Formula  Symmetry  Functional  Frequency of the lowest Γ-point optical mode (negative values denote imaginary frequencies) [1/cm]
Mg4CuZn  I422  PET-MAD-S 1.6 (machine-learned potential)  129.8